Calculated properties

a mean-field microkinetic model on rev-vdW-DF2 (worse than guessing on published processes) gives three-reactant thermal ALD of molybdenum on the Mo(110) facet, with a MoO2I2 dose, then an O2 dose, then a NH3 dose (doses: 10 Pa for 2 s then 100 Pa for 10 s then 100 Pa for 10 s, with 5 s purges) (remark: this model missed its lab check; saturation is unsure, as dense layers rebuild the surface; no growth of Mo, with solid MoO2 favoured; that may be false, as this functional puts deposition too far uphill) a net Mo atom uptake per ALD cycle at 100 °C of 0.00 atoms/nm², a net Mo atom uptake per ALD cycle at 200 °C of 0.00 atoms/nm², a net Mo atom uptake per ALD cycle at 300 °C of 0.00 atoms/nm² and a net Mo atom uptake per ALD cycle at 400 °C of 0.00 atoms/nm².